Calculated properties

a RuZr gate electrode on a-Al2O3 was studied in r2SCAN (remark: a learned potential made the glass; this method failed a lab check: effective work function on HfO₂), where its effective work function equals 3.67 eV. Within r2SCAN, Ta4GaSi (I422) is found to have a MCIA on AlN(0001) (mismatch ≤ 2%) of 100 Å² and an ε_misfit on AlN(0001) (best simple lattice match) of 5.9 %. Ir(110) (Fm-3m) on V3Si(110) (Pm-3n) was studied in r2SCAN+rVV10, where its work per unit area to separate the interface into two free surfaces equals 7.63 J/m^2, its minimum distance across the interface d_min equals 2.37 Å and its contact potential difference V_CPD equals 1.19 eV. IrGe4(10-11) (P3_121) on SrSe(100) (Fm-3m) was studied in r2SCAN+rVV10, where its minimum distance across the interface d_min equals 2.78 Å and its potential step due to the interface dipole equals 1.32 eV. Within r2SCAN+rVV10, Ru(0001) (P6_3/mmc) on SrPd2(111) (Fd-3m) is found to have a work per unit area to separate the interface into two free surfaces of 2.72 J/m^2, a minimum distance across the interface d_min of 2.71 Å and a contact potential difference V_CPD of 2.12 eV. Within r2SCAN+rVV10, CuAu(101) bonded to La-terminated La2SiO5(010) (remark: this method failed a lab check: a work of adhesion's change between two substrates) is found to have a reversible work per unit area to separate the interface into two free surfaces of 1.02 J/m^2, a Wad (capped at 2γ_metal) of 1.02 J/m^2 and a contact angle (CA) of 106 degrees. amorphous AlInO3 on GaN was studied in r2SCAN (remark: a learned potential made the glass), where its dielectric layer mass density equals 4.92 g/cm^3 and its insulator's high-frequency relative permittivity ε∞ equals 3.43. AuSn4(001) (Ccce) on AlSb(110) (F-43m) was studied in r2SCAN+rVV10 (remark: this method failed a lab check: work of separation), where its work per unit area to separate the interface into two free surfaces equals 0.741 J/m^2. AlGaN2(110) (Pmc2_1) [wurtzite (10-10)] on Ba2Bi2O5(100) (P2_1/c) was studied in r2SCAN+rVV10, where its work per unit area to separate the interface into two free surfaces equals 1.27 J/m^2, its minimum distance across the interface d_min equals 1.86 Å and its potential step due to the interface dipole equals 1.52 eV. Pm-3m LaPb3(100) on Pm-3m PrB6(111), fit 2 was studied in r2SCAN+rVV10, where its work per unit area to separate the interface into two free surfaces equals 1.39 J/m^2, its minimum distance across the interface d_min equals 2.60 Å and its contact potential difference V_CPD equals -0.756 eV. a CF/MoxW1−xSe2 (x = 0.25) van der Waals heterostructure was studied in r2SCAN+rVV10, where its binding energy per unit area equals 15.1 meV/Å² and its interlayer distance equals 3.12 Å. Within r2SCAN+rVV10 with HSE06 band edges, the K2Pt(110) (Fm-3m)/Si(110) (Fd-3m) interface, fit 2 is found to have a valence band step from the substrate to the film of -0.794 eV and a conduction band step from the substrate to the film of -0.0846 eV.